Simulation summary

ordered SnSe₀.₆₂₅S₀.₃₇₅ in No. 8; HSE (remark: doubtful: it includes the strain energy of another functional's geometry); E_mix (ref. SnS and SnSe, both Pnma): 3.013 meV/atom